{"formula": "HgZn2SeTe2", "sg": "Imm2", "xc": "DFT (r2SCAN)", "remark": "without LO-TO splitting", "top zone-centre optical mode [cm⁻¹]": 213}
{"formula": "Al3NPAs", "sg": "Imm2", "xc": "PET-MAD-S 1.6 (machine-learned potential)", "remark": "without LO-TO splitting", "top zone-centre optical mode [cm⁻¹]": 548}
{"formula": "Ge4W3", "sg": "I4/mmm, No. 139", "xc": "DFT (r2SCAN)", "remark": "without LO-TO splitting", "top zone-centre optical mode [cm⁻¹]": 267}
{"formula": "CdS2Sn", "sg": "C2/m, No. 12", "xc": "N12", "remark": "without LO-TO splitting", "top zone-centre optical mode [cm⁻¹]": 241}